Calculated properties

Formula & Space group & Theory & Calculated smallest valence-to-conduction band gap at the same k-point [eV] \\
\hline
ordered Mg1.5Zn0.5GeO4 & #166 & DD-RSH-CAM+SOC & 6.536 \\